Within collision-limit rate theory on CCSD(T)//ωB97X-D3(BJ), the bimolecular gas-phase exchange HfCl4 + Ga(CH3)3 → Hf(CH3)Cl3 + Ga(CH3)2Cl (remark: not checked against measurements; no saddle was found, and the real rate may be far lower) is found to have a log10 of an upper bound on the rate constant in cm³ molecule⁻¹ s⁻¹ (100 °C, high-pressure limit) of -14.1, a log10 of an upper bound on the rate constant in cm³ molecule⁻¹ s⁻¹ (200 °C, high-pressure limit) of -12.8, a log10 of an upper bound on the rate constant in cm³ molecule⁻¹ s⁻¹ (300 °C, high-pressure limit) of -12.0 and a log10 of an upper bound on the rate constant in cm³ molecule⁻¹ s⁻¹ (400 °C, high-pressure limit) of -11.4.